[r²SCAN] Er2NiSb2 in R3m: average volume per atom = 24.1 Å3/atom
[r²SCAN] ZnMn₂F₆ in P4₂/mnm: average volume per atom = 12.5 Å3/atom
[r²SCAN] Ti5Be2B4 in Cmmm: average volume per atom = 10.8 Å3/atom
[PBE] CsK3Se in Pm-3m: average volume per atom = 59.0 Å3/atom